Formula  Symmetry  Case  measured  Method  Remark  Result
IrTe₂  P2/m  -  -  DFT (r2SCAN)  -  width of the photon-energy range with indefinite permittivity 0.00 eV; C* (CIE L*C*h) 2; L* colour parameter 76; CIE a* -2; CIE b* 1; smallest principal plasma frequency ħω_p 1.43 eV
Bi₆CdTe₄(0001) slab  P-3m1  -  -  r²SCAN+rVV10  -  surface energy 0.21 J/m^2
ordered Hg₀.₁₂₅Cd₀.₈₇₅S₂  R-3  temperature: 900, bands: hse06, carriers: electrons, doping: 19  -  AMSET without the carriers' screening of phonons (r²SCAN's bands fitted to HSE06's, with spin-orbit coupling)  -  AMSET thermopower at n = 10¹⁹ cm⁻³ and T = 900 K -464 uV/K; maximum n-type power factor at 900 K (AMSET) 2.6 μW/(cm K²); maximum n-type power factor along the best axis at 900 K (AMSET) 2.8 μW/(cm K²); ratio of the maximum n-type power factor along the best axis to the worst-axis power factor at the same carrier concentration (AMSET, 900 K) 1.2; ZT at optimal n-type doping (T = 900 K, assumed κL) 0.21
Cs₂AgGaBr₄Cl₂  I4/mmm  -  -  r²SCAN+rVV10  -  bulk elastic modulus 30 GPa
Bi₄Se₂S  R-3m  -  -  r²SCAN+rVV10  -  current spin polarization P (majority minus minority) 0.00 %; rms electron velocity at the Fermi level 4.18 10⁵ m/s; minimum plasma frequency over all directions 0.76 eV; resistivity × mean free path (ρλ) 187.6 10⁻¹⁶ Ω m²; ρ0λ along the optimal transport axis 146.4 10⁻¹⁶ Ω m²; worst-axis ρλ product 428.8 10⁻¹⁶ Ω m²
Fe₂TiO₅  P-1  -  -  r²SCAN+U, with HSE06's ε∞  -  maximum zone-center phonon frequency with LO-TO splitting 802 cm⁻¹; maximum principal refractive index n_max 2.47
HgCd2BeTe4  I-42m  -  -  r²SCAN+rVV10  -  E_f -0.40 eV atom⁻¹
Be2PoSe  I-42d  temperature: 300  -  Boltzmann equation in r²SCAN  -  average κL (r2SCAN, 300 K) 25.8 W/(m K); lowest directional κL at 300 K (r2SCAN, phonon BTE) 24.98 W/(m K); κL anisotropy (max/min) at 300 K from the r²SCAN phonon BTE 1.10; mean ratio of phonon line width to phonon frequency at 300 K (DFT-BTE, r2SCAN) 0.50 %; fraction of the phonon thermal conductivity carried by interband tunneling at 300 K (r2SCAN BTE) 1.00 %
cubic perovskite BaMoO3  Pm-3m  -  -  r²SCAN, from the optical spectrum  -  Drude plasma frequency 3.17 eV
BeGaAsTe  Pna2₁  -  -  r²SCAN+rVV10  -  frequency of the lowest Γ-point optical mode 61 cm⁻¹; maximum zone-center phonon frequency with LO-TO splitting 558 cm⁻¹; highest principal value of the static permittivity tensor ε(0) 11.4
2H-AgGaO2  P63/mmc  -  AgGaO2 (β, Pna21): band gap 2.1 eV; AgGaO2 (β, cristobalite type): band gap 2.18 eV  hybrid DFT (HSE06)  -  computed lowest direct bandgap 3.47 eV; computed band gap including spin-orbit coupling 2.08 eV
Cs2BiSb  P21/c  temperature: 300  -  Boltzmann equation in r²SCAN+rVV10  -  κl,avg (300 K, phonon BTE, r2SCAN) 0.30 W/(m K); lowest directional κL at 300 K (r2SCAN, phonon BTE) 0.20 W/(m K); κL anisotropy (max/min) at 300 K from the r²SCAN phonon BTE 2.11; mean relative phonon linewidth at 300 K (dispersion-corrected r2SCAN) 4.0 %; coherence fraction κC/(κP + κC) at 300 K in vdW-corrected r2SCAN 29 %
Rb₉In₄As₇  P-1  -  -  DFT (r2SCAN)  -  net magnetization 0.00 μB per atom
HfGeO₄  Cmmm  temperature: 300, grain: 20, mass of: Ge, mass: 118.7  -  Boltzmann equation in r²SCAN, with Ge's mass set to 118.7  -  average lattice thermal conductivity at 300 K for a grain size of 20 nm (BTE, r2SCAN, atomic mass of one element modified) 7.28 W/(m K)
CaCo5O10  P-1  -  -  r²SCAN+U  -  E_f -1.35 eV atom⁻¹
CuBeSe₂  I-42d  -  -  DFT (r2SCAN)  the magnetic order is undecided  maximum magnetic moment on an individual atom 0.12 μ_B; saturation magnetisation μ_0M_s 0.05 T; absolute DOS spin polarization at EF 8 %; energy advantage of parallel spin alignment over the best alternative arrangement 2 meV per magnetic atom
Cs₃SrBiZrTe₃  P2₁  -  -  DFT (r2SCAN)  -  phononic thermal conductivity κph parallel to the crystallographic a axis at 300 K from the BTE at the r2SCAN level 0.28 W/(m K); BTE-calculated b-direction phonon thermal conductivity κph at 300 K in r2SCAN 0.29 W/(m K); lattice contribution to the c-axis thermal conductivity at 300 K from Boltzmann transport theory at the r2SCAN level 0.28 W/(m K); phonon mean free path at 50% cumulative lattice thermal conductivity at 300 K (BTE, r2SCAN) 11.6 nm; isotope-pure κph at T = 300 K, averaged over directions (BTE, r2SCAN) 0.28 W/(m K); four-phonon contribution to the total scattering rate of heat-carrying phonons at 300 K (BTE, r2SCAN) 13.6 %
Na₃Ca₃Mg₃Sb₂PTe₃  P31m  -  -  DFT (r2SCAN)  -  E_f -1.10 eV atom⁻¹
BeP₂  P4₁2₁2  -  -  DFT (r2SCAN)  -  net magnetization 0.00 μB per atom
K6ThB48  Pm-3m  -  -  DFT (r2SCAN)  -  shear modulus 115 GPa; E-modulus 273 GPa
La₂TiO₅  Pnma  temperature: 300  -  Boltzmann equation in r²SCAN+rVV10  -  average κ_lat (r2SCAN+vdW, 300 K) 2.82 W/(m K); lowest directional κL at 300 K (r2SCAN, phonon BTE) 1.99 W/(m K); κL anisotropy (max/min) at 300 K from the r²SCAN phonon BTE 2.25; mean ratio of phonon line width to phonon frequency at 300 K (DFT-BTE, r2SCAN) 3.99 %; fraction of the phonon thermal conductivity carried by interband tunneling at 300 K (r2SCAN BTE) 19.89 %
MgHg₂S₃  Imm2  -  -  strained cells' levels (r²SCAN, without spin-orbit coupling)  -  electron deformation potential 3.6 eV
Y2Hg9Ge4F24  P-1  -  -  r²SCAN+D4  -  net magnetization 0.00 μB per atom
Sr2In3GaAs4  P3m1  -  -  DFT (r2SCAN)  -  shear modulus 34 GPa; E-modulus 84 GPa
AlIrO₃  P6₃/mmc  temperature: 300, mass of: Ir, mass: 102.9  -  Boltzmann equation in r²SCAN, with Ir's mass set to 102.9  -  average lattice thermal conductivity at 300 K (BTE, r2SCAN) with the atomic mass of one element changed 121.73 W/(m K); r2SCAN Boltzmann-transport lattice thermal conductivity κl along the best-conducting direction at 300 K after mass substitution on one element 160.41 W/(m K); smallest principal component of the lattice thermal conductivity tensor at 300 K from the Boltzmann transport equation with r²SCAN and a modified mass for one element 44.37 W/(m K); κ_lat anisotropy ratio (max/min) at 300 K from the r2SCAN phonon BTE with mass substitution on a single element 3.62; isotopically pure average lattice thermal conductivity at 300 K (r2SCAN, BTE, one element's mass changed) 122.77 W/(m K); mean fractional linewidth ⟨Γ/ω⟩ at T = 300 K from the phonon BTE (r2SCAN, one element assigned a different mass) 0.28 %
Ta7W2ReSb2  P-4m2  -  -  r²SCAN+rVV10  -  density 16.38 g cm⁻³; ΔE vs. competing phases 127 meV atom⁻¹; cohesive energy 7.50 eV atom⁻¹; electronic DOS g(EF) 0.56 per eV per atom
BiSc₇Se₁₂  C2/m  -  -  DFT (r2SCAN)  -  bulk elastic modulus 48 GPa
RbTe₂O₆  C2/m  -  -  DD-r²SCANH with spin-orbit coupling  -  computed band gap 3.13 eV
2H-CuAlO2  P63/mmc  -  CuAlO2 (delafossite, R-3m): density 5.06 g/cm³  r²SCAN+rVV10  -  density 5.18 g cm⁻³; ΔE vs. competing phases -20 meV atom⁻¹; cohesive energy 5.72 eV atom⁻¹
Cu9Cd3SnAs3S13  R3  -  -  DFT (r2SCAN)  -  computed lowest direct bandgap 1.39 eV
HfSnO₄  Pc  -  -  hybrid DFT (HSE06)  -  largest principal value of the lattice thermal conductivity tensor at 300 K (HSE06, phonon BTE) 8.55 W/(m K)
LiGa₂Al(111) slab  P4/mmm  -  -  DFT (r2SCAN)  -  vacuum work function 4.04 eV